Computed values

Fe₃GaSn₂ [P6/mmm, #191], neutral missing tin atom (v_Sn), relative to the pure elements, supercell of 36 atoms by DFT (PBEsol) (remark: doubtful) => defect formation energy 2.5 eV
LaCuZnGa2 [I-4m2], neutral Cu-on-Ga antisite, 25-atom cell, from the pure elements by DFT-LDA (remark: doubtful: it includes the strain energy of another functional's geometry) => defect formation energy 1.2 eV